Calculated properties

Within PET-OMAD-S (machine-learned potential), WTa2Si2C5 (space group R3m) is found to have a ΔHf of 0.2 eV/atom. full-Heusler Co2GaZr (space group Fm-3m, No. 225) was studied in PBEsol, where its ΔHf equals -0.5 eV/atom. GdMg2Ni9 (space group R-3m, No. 166) was studied in PBEsol, where its ΔHf equals -0.3 eV/atom. Within LDA, Al2SeS (space group P21/m) is found to have a ΔHf of -0.8 eV/atom. BaCu4P2 (space group R-3m, No. 166) was studied in BEEF-vdW (remark: doubtful: it includes the strain energy of another functional's geometry), where its ΔHf equals -0.4 eV/atom. Within rev-vdW-DF2, HfZrTi2S4Se4 (space group C2/m) is found to have a ΔHf of -1.4 eV/atom. Within HSE06, ClF3K2Pd (space group Amm2, No. 38) is found to have a ΔHf of -2.1 eV/atom. MnPSe4 (space group C2/m, No. 12) was studied in r²SCAN+rVV10, where its ΔHf equals -0.3 eV/atom.